Computed values

| Formula | Symmetry | Case | Method | Remark | Result |
|---|---|---|---|---|---|
| tetragonal HfSiO4 | I41/amd | silicon–phosphorus complex (Si_Hf–P_Si), charge -1, atom: Si with 3 O at 1.85 to 2.03 Å, part of the defect | r²SCAN ΔSCF | such values missed their lab check; the frozen core may make Si's shifts 10 to 20% too large | Si 2p binding energy shift with respect to the pristine bulk -1.53 eV; initial-state contribution to the Si 2p core-level shift relative to the perfect crystal -1.62 eV; core-hole screening component of the silicon 2p XPS chemical shift vs. the defect-free crystal 0.09 eV |
| Si(001)–SiO2 interface | - | Si atom (bonded to 4 Si at 2.35 to 2.54 Å; 4.2 Å from the defect's centre; 6.6 Å into the Si from the other interface) at interstitial H (charge -1; 8.9 Å into the Si from the interface) in a stack | r²SCAN ΔSCF on HSE06 geometries | atoms' shifts narrowly missed their lab check; one small model of the interface; the frozen core made Si's shifts 12% too large in test molecules | Si 2p core-level shift relative to the mean binding energy inside defect-free Si -0.75 eV |
| SiO2 on the (0001) and (000-1) surfaces of 4H-SiC | - | Si atom (bonded to 3 O at 1.64 to 1.66 Å and 1 Si at 2.59 Å; 1.9 Å from the defect's centre; 2.1 Å into the amorphous SiO2 from the interface at the Si face (0001) of 4H-SiC) at an O vacancy with added F (charge -1; 0.8 Å into the amorphous SiO2 from the interface at the Si face (0001) of 4H-SiC) in a stack | PBEsol ΔSCF on HSE06 geometries | atoms' shifts narrowly missed their lab check; one small model of the interface; the passivant doesn't stay bonded at the defect; the frozen core made Si's shifts 12% too large in test molecules; includes this model's interface dipole | EB(Si 2p) − ⟨EB⟩(Si 2p inside defect-free 4H-SiC) 0.94 eV; initial-state part of ΔEB(Si 2p) w.r.t. the mean EB of interior sites in 4H-SiC with the defect absent 0.33 eV; total minus initial-state Si 2p core-level shift, both referenced to the mean line inside defect-free 4H-SiC 0.61 eV |